Computed values

crystal  space group  theory  result
triclinic C14H10BrN3O3  P1  r2SCAN+rVV10  per-atom electron population of the occupied N(2p) states 2.9; occupied N 2p band center relative to the valence band maximum -5.75 eV; per-atom electron population of the occupied Br(4p) states 5.0; occupied Br 4p band center relative to the valence band maximum -2.11 eV
SrY5S6  C2/m  r2SCAN meta-GGA  electric field gradient V_zz at Sr -0.45 ×10²¹ V/m²; asymmetry parameter of the electric field gradient at Sr 0.06; unsigned quadrupole coupling constant (QCC) of Sr 3.34 MHz; maximum strontium nuclear quadrupole resonance (NQR) frequency 0.556 MHz
hexagonal Ga1 Ni1 Zn2  P6_3/mmc  r2SCAN meta-GGA  unsigned quadrupole coupling constant (QCC) of Zn 7.40 MHz; maximum zinc nuclear quadrupole resonance (NQR) frequency 2.22 MHz; electric field gradient V_zz at Ga 14.3 ×10²¹ V/m²; asymmetry parameter of the electric field gradient at Ga 0.00; unsigned quadrupole coupling constant (QCC) of Ga 59.2 MHz; maximum gallium nuclear quadrupole resonance (NQR) frequency 29.6 MHz
triclinic C8H4FN3O3  P-1  r2SCAN+rVV10 shifted to the HSE06 gap  energy at which direct absorption first reaches 1 per micrometre 3.22 eV; calculated optical absorption onset relative to E_g 0.13 eV; energy at which direct absorption first reaches 10 per micrometre 3.31 eV; optical absorption coefficient for vertical transitions at a wavelength of 589 nm 0.00 per μm; η_max of an ideal 0.5 μm thick solar cell (direct transitions only) 2.6 %